Computed values

| Compound | Theory | Remark | Result |
|---|---|---|---|
| rhombohedral Ni3Se2(10-11) deposited on hexagonal C(0001) | r2SCAN+rVV10 | - | work of separation 0.36 J/m²; shortest distance across 3.42 Å; contact potential 0.35 eV |
| TiN(001)–Si-terminated La2SiO5(010) interface | r2SCAN+rVV10 | - | spacing 1.95 Å |
| film of tetragonal CuGaTe2(103) on tetragonal AgInSe2(103), coincidence cell 2 | HSE06 hybrid DFT | not checked against measurements | valence offset (film less substrate) 0.79 eV; conduction offset (film less substrate) 1.11 eV |
| rhombohedral Ba3W2O9(01-12) deposited on orthorhombic Ca2Si(011) | r2SCAN+rVV10 | - | work of separation 0.83 J/m²; shortest distance across 2.15 Å; interface dipole 0.55 eV |
| Mo3Co on amorphous SiO2 | r2SCAN meta-GGA | a learned potential made the glass | effective work function 4.137 eV; work function of the parted electrode 4.034 eV |
| amorphous SiO2/largely crystalline HfO2 with an oxide layer of 50% Ba and 50% V | r2SCAN with HSE06's opening | a learned potential made the glass | computed slab gap 3.285 eV |
| L12 Ni3Si(111) deposited on hexagonal Zn(0001) | r2SCAN+rVV10 | - | work of separation 2.45 J/m²; shortest distance across 2.37 Å; contact potential 1.02 eV |
| YGa6 on 3C-SiC(001) | r2SCAN meta-GGA | - | interface energy 1.35 J/m² |